HSE06 run on Nb₃CuAu₂Zn₆ (Cmmm), [010] axis strained uniaxially by -3.6% (remark: doubtful) finished: E(ε) − E(0) = 4.689 meV/atom
MACE-MPA-0 (machine-learned potential) run on ordered Ba₀.₈Ca₀.₂S (R-3m) finished: bulk modulus B = 45 GPa
PBEsol+DMFT run on RhTaO4 (Cmmm) finished: largest paramagnetic-state d-shell local moment at long times = 0.000 μB, largest instantaneous d-shell magnetic moment = 1.005 μB
PBEsol run on Mg₄AsPN₆ (Cm) finished: formation energy = -0.8 eV atom⁻¹